Simulation summary

[r²SCAN] Zr₂Be₃O₇ (P4̄2₁m, no. 113): shear elastic modulus = 115 GPa, elastic modulus = 289 GPa
[r2SCAN+rVV10] SnSb₂Te (R3m, no. 160): cell volume per atom = 31.9 Å³/atom
[r²SCAN] orthorhombic lanthanum gallium oxide (Pnma, no. 62), (010) face (remark: on (010), nearest to O): r2SCAN activation energy for H₂ dissociation from the gas phase = 0.54 eV, activation barrier Ea for H₂(ads) dissociation calculated with the r2SCAN functional = 0.66 eV, TS energy for H₂ bond scission calculated with the r2SCAN meta-GGA = 0.54 eV
[r²SCAN] Cu₄MgY (F4̄3m, no. 216), (331) face: surface energy per unit area = 1.50 J m⁻²
[r2SCAN+rVV10] BeWH4CO4 (F-43m): shear elastic modulus = 33 GPa, elastic modulus = 88 GPa
[r²SCAN] AgBi8Sc7(BO3)16 (P-1): ΔHf = -2.50 eV/atom
[r2SCAN+rVV10] ZrCaSb (I4/mmm, no. 139): cell volume per atom = 26.6 Å³/atom
[HSE06] HfBaGe₃O₉ (P6̄c2, no. 188): calculated minimum vertical gap between the valence and conduction bands = 5.61 eV, calculated band gap including spin-orbit coupling = 5.49 eV